DFT results

formula, case, functional, remark, average bond length for the stretching mode [angstrom]
"Si(100)-(2×1), with one NH2 and one H on each dimer, and every NH2 on the same side of the row", "band of the antisymmetric N-H stretch of NH2 bonded to Si (4 modes per cell) at the reacting site before the step N-H* + MoO2Cl2 → N-MoO2Cl* + HCl, 1.2 nm² cell", PBEsol, -, 1.024
amorphous SiO2 surface model (OH coverage = 4.1 nm⁻²), "band of the Si-O stretch of OH bonded to Si (mixed with the motion of the slab's own bonds; the lower in wavenumber of 2 such; one mode per cell) at the reacting site after the step O-H* + SiMe3(NMe2) → O-SiMe2(NMe2)* + CH4, supercell cross-section 1.5 nm²", PBEsol, "one small patch, and a learned potential made the glass; the product may have lower forms", 1.634